* GeSiO4 [C2221], (110) surface, 5.0 Å film: DFT-PBEsol surface energy per unit area 0.6 J m⁻²
* β-germanium(IV) nitride(0001) surface, 4.6 Å thick film: HSE06@PBE calculated Eg^dir 1.608 eV
* GeSi3 [P3m1], (11-20) surface, 11.7 Å film, hydrogen-capped: PBE0@PBE calculated bandgap 2.4 eV
* Ag₃NbTe₂S₂ [Cmm2]: DFT-PBEsol static dielectric constant 7
* TiVSi4 [F222]: SevenNet-0 (machine-learned potential) heat of formation -0.5 eV atom⁻¹
* face-centered cubic palladium, neutral interstitial H atom (Hᵢ), 27-atom simulation cell, with respect to the elemental phases: DFT-PBE (remark: doubtful: it includes the strain energy of another functional's geometry) ΔEf 0.1 eV
* Bi₂O₂S (bismuth oxysulfide) [I4/mmm], (100) face, 3.8 Å thick film: MACE-MPA-0 (machine-learned potential) surface energy per unit area 0.3 J m⁻²
* MoGeSi(001) surface [Cmcm], 7.0 Å thick film: MACE-MPA-0 (machine-learned potential) surface energy per unit area 1.6 J m⁻²
* CdHg₂ZnS₄ (cadmium mercury zinc sulfide) [Cm], (010) face, 6.2 Å thick film: MACE-MPA-0 (machine-learned potential) surface energy per unit area 0.3 J m⁻²
* In2MoO6 [P42/mnm], (001) surface, 19.3 Å film: DFT-PBE CBM depth below vacuum 3.6 eV
* corundum-type indium(III) oxide(0001) surface, 7.3 Å thick film: DFT-r2SCAN CBM depth below vacuum 4.6 eV [measured: In2O3 (Ia-3): electron affinity 4.5 eV]
* Ge₃Si₅ [P3m1], neutral vacancy on the Si sublattice (VSi) (site 5 of 5), Si-rich case, periodic cell with 32 atoms: DFT-PBEsol ΔEf 2.4 eV
* NbWS₄ (niobium tungsten sulfide) [P6̄m2], neutral interstitial W (Wᵢ), 24-atom simulation cell, with respect to the elemental phases: DFT-r2SCAN (remark: doubtful: it includes the strain energy of another functional's geometry) ΔEf 0.6 eV
* GeSiC₂(112̄0) surface [R3m], hydrogen-terminated film, 7.9 Å thick: HSE06@PBE calculated bandgap 3.1 eV
* Tc (technetium) [Fm3̄m], (001) face, 15.5 Å thick film: DFT (LDA) (remark: doubtful: it includes the strain energy of another functional's geometry) surface energy per unit area 3.5 J m⁻²
* In₃Ga₄AlP₈ (indium gallium aluminum phosphide) [Pm], neutral vacancy on the P sublattice (VP) (site 8 of 8), 32-atom simulation cell, with respect to the elemental phases: DFT (LDA) (remark: doubtful: it includes the strain energy of another functional's geometry) ΔEf 3.0 eV
* β-H₂NiO₂, neutral vacancy on the Ni sublattice (VNi), 45-atom simulation cell, +0.75% equibiaxial strain parallel to (0001): DFT-PBEsol net spin magnetic moment per cell 14 μB, maximum site-projected spin moment 1.541 μB
* SiCO₄ [P2]: DFT-PBEsol unit cell dimension a 4.951 angstrom, lattice constant b 4.378 angstrom, c lattice constant 7.935 angstrom
* Ta₂Nb₄C₃ (tantalum niobium carbide) [P3̄m1], Mn substituting for Ta (MnTa), 25% Mn-doped: DFT-PBE near-Fermi-level density of states (DOS, window half-width ≈ 0.4 eV) 0.500 states/eV per atom, spin polarization ratio near the Fermi energy 5.11 %
* PbCl2-type ytterbium dihydride(100) surface, 11.3 Å thick film: DFT-PBEsol film thickness (nucleus to nucleus) 10.55 angstrom, shortest interatomic contact 2.125 angstrom
* monoclinic GaAlO₃ [C2/m]: MACE-MPA-0 (machine-learned potential) cell volume per atom 10 Å³ per atom
* MgSiO3 [Imm2], B substituting for Si (site 1 of 2), 1 in 6: DFT-PBEsol net spin magnetic moment per cell 0.990 μB, maximum site-projected spin moment 0.141 μB
* MgZnO₂ (magnesium zinc oxide) [P3m1], (112̄0) face, 6.5 Å thick film: DFT-r2SCAN calculated bandgap 2.7 eV [measured: Mg0.5Zn0.5O (alloy): band gap 4.5 eV (film)]
* V₂RuCoSi₂ (vanadium ruthenium cobalt silicide) [Pmn2₁], (100) face, 3.7 Å thick film: DFT-r2SCAN calculated bandgap 0.0 eV
* NbWSSe3 [P3m1]: rev-vdW-DF2 (remark: doubtful) near-Fermi-level density of states (DOS, window half-width ≈ 0.4 eV) 0.418 states/eV per atom
* BaSrTi₂O₆ (BST50) [Amm2], N substituting for O (NO) (site 4 of 4), 8.33% N-doped: DFT-PBEsol net spin magnetic moment per cell 0.999 μB
* Sc₂Pt₃Si₂ (scandium platinum silicide) [Pbam], (010) face, 13.0 Å thick film: DFT-r2SCAN near-Fermi-level density of states (DOS, window half-width ≈ 0.2 eV) 0.383 states/eV per atom
* Ti₂RuAl₃ intermetallic [I4̄m2], Ge substituting for Al (GeAl) (next to 6 Al and 6 Ti), 8.33% Ge-doped: DFT-PBEsol unit cell dimension a 4.019 angstrom, c lattice constant 22.69 angstrom, average nearest-neighbor distance at the 12-coordinate dopant site 2.861 angstrom, relative change in mean atomic volume -0.217 %
* Nb₆CN₂ [P3̄1m]: PET-OMat-S (machine-learned potential) cell volume per atom 14 Å³ per atom
* TiTe₂ (titanium ditelluride) [C2/m]: PBE+D3(BJ) unit cell dimension a 6.394 angstrom, lattice constant b 3.701 angstrom, c lattice constant 6.370 angstrom, crystallographic density Dx 6.677 g/cc, average distance from each atom to its closest neighbor 2.746 angstrom, average distance d_avg from Ti to the 6 nearest atoms 2.748 angstrom [measured: TiTe2 (hexagonal, P-3m1): density 6.34 g/cm³]
* Ta₂O₅ (tantala) [Cmmm], (100) face, 3.9 Å thick film: HSE06@PBE calculated bandgap 4.8 eV [measured: bulk Ta2O5 (phase not stated): band gap 4.2 eV (300 K)]
* Nb₃MoCN₂(100) surface [I4mm], 10.9 Å thick film: DFT-r2SCAN electron work function 3.4 eV